Computed values

HSE06 predicts that a neutral Ra vacancy defect (VRa) in orthorhombic RaSr3S4 [Cmmm] (32-atom supercell, elemental reference states) (remark: doubtful: it includes the strain energy of another functional's geometry) has a formation energy of 7.80 eV. LDA gives a neutral In vacancy (6-fold site) in MgIn5Se8 [I-4m2] (28-atom cell, from the pure elements) (remark: doubtful: it includes the strain energy of another functional's geometry) a formation energy of 2.43 eV. r2SCAN+rVV10 gives neutral interstitial Te (Te_i) in trigonal ZrPtSe2Te2 [P-3m1] (24-atom supercell, elemental reference states) a formation energy of 2.62 eV. MACE-MPA-0 (machine-learned potential) gives a neutral Li interstitial (Li_i) in rhombohedral Sc2GeSe4 [R3m] (28-atom supercell, elemental reference states) (remark: doubtful: it includes the strain energy of another functional's geometry) a formation energy of -1.69 eV.